Simulation summary

According to HSE06, ZnTlAlSe3Te in P1 (-0.5% biaxial strain in the (001) plane) has a largest Se–ligand distance in the first coordination shell of 2.690 angstrom and a relative change in the (001) interplanar spacing of 0.474 %.